DFT results

crystal & symmetry & theory & remark & mixing energy relative to Ta$_{2}$O$_{5}$ and Nb$_{2}$O$_{5}$ in the C2/m structure [meV per atom] \\
\hline
TaNbO$_{5}$ & Cm, monoclinic & PBEsol & doubtful: it includes the strain energy of another functional's geometry & 1.763 \\